- trigonal MgZn2O3 (P3m1), neutral V_Zn (site 4 of 4), relative to the pure elements, supercell of 36 atoms: DFT-PBEsol E_f 5.52 eV
- hexagonal SiC (P63/mmc), (10-10) facet, 12.5 Å thick film: DFT-PBE mean nearest-neighbour (NN) spacing 2.012 Å, height difference between the highest and lowest nuclei in the film 11.40 Å, shortest interatomic distance 1.971 Å
- Ti2Pd3 (Cmcm): DFT-r2SCAN average DOS within approximately ±0.2 eV of the Fermi level 0.682 states/eV per atom
- Bi2Sb4Se3Te6, Sn_Sb (site 1 of 2) in a sheet, 12.5% Sn-doped: AM05 (remark: doubtful) cell spin magnetic moment 0.119 μB, maximum local spin moment 0.019 μB
- hexagonal ThNiIn (P-62m): DFT-r2SCAN calculated band-gap energy 0.00 eV
- trigonal SnSi3 (P3m1), (11-20) facet, 12.2 Å layer with hydrogen surface passivation: DFT (LDA) electron affinity 3.80 eV
- rhombohedral Na4Sb4Se7S (R3m): PW91 (remark: doubtful) harmonic mean of the directional hole effective masses 0.626 m_0
- rocksalt InN (Fm-3m): PW91 average DOS within approximately ±0.2 eV of the Fermi level 0.016 states/eV per atom
- NaCl, slab cut parallel to the (001) plane, about 14 Å thick, with silver in place of the outermost sodium: HSE06@PBE electron affinity 3.70 eV
- zhangpeishanite (BaFCl), O_F, 25% O-doped: PBEsol+D3(BJ) cell spin magnetic moment 1 μB, maximum local spin moment 0.773 μB
- Au (Fm-3m), (111) surface, 12.0 Å film: DFT-r2SCAN average DOS within approximately ±0.2 eV of the Fermi level 0.292 states/eV per atom
- double perovskite Cs2NaYF6, S_F, 16.7% S-doped: DFT-PBE cell spin magnetic moment 1 μB, maximum local spin moment 0.528 μB
- rhombohedral Sr2OS (R-3m): DFT (LDA) average volume per atom 20.7 Å^3/atom
- tetragonal CdS (I-4m2), (001) biaxial strain, ε∥ = -0.5%: PBE+D3(BJ) calculated largest Eg near the Fermi energy 1.015 eV, calculated energy separation between the highest filled and lowest empty states 1.015 eV [experiment: unstrained CdS (P63mc): band gap = 2.4 eV (bulk)]
- alpha-Al2O3, (0001) facet, 4.3 Å thick film: HSE06@PBE calculated band-gap energy 5.06 eV [experiment: bulk Al2O3 (α (sapphire), R-3c): band gap = 8.8 eV]
- PtAu (R-3m), neutral Au-on-Pt antisite, 32-atom cell, Au-rich: DFT-PBEsol E_f 0.08 eV